DFT results

RbCaHfNbO6 (F-43m); HSE06; calculated E_g (direct): 3.873 eV